| compound | space group | theory | result |
|---|---|---|---|
| In5Sb | #12 | PBEsol with the coupling to phonons | electronic specific heat coefficient γ 11.61 mJ/(mol K²) |
| SrNiPF | #129 | phonons alone in PBEsol, at 300 K | electronic mean free path ℓ at T = 300 K 3.6 nm |